At the HSE06 hybrid DFT level, an O-vacancy defect close to the Al2O3 (amorphous)/ZnO(11-20) heterointerface (5.5 Å into the ZnO from interface 1, at a site bonded to 4 Zn) (remark: one site in one model; a metastable level; this method missed its lab check) shows a thermodynamic charge-state transition energy (+2/+1) from the valence band top of ZnO of 1.89 eV, a trap level (+2/+1) below E_C of ZnO of 0.63 eV, a defect level (+2/+1) above E_V of a-Al2O3 of 1.66 eV, a depth of the (+2/+1) defect level below the conduction band edge of amorphous Al2O3 of 3.78 eV, a thermodynamic charge-state transition energy (+1/0) from the valence band top of ZnO of 1.37 eV and a trap level (+1/0) below E_C of ZnO of 1.15 eV.